Computed values

Task: estimate the DFT-PBEsol result for LuMg(11-20) in P-6m2 (6.5 Å thick layer).
Answer: γ_surf 1.0 J/m2

Q: What does DFT-PBEsol give for fcc Ir in Fm-3m?
A: The density of states within about 0.4 eV of the Fermi energy is 0.989 states/eV per atom.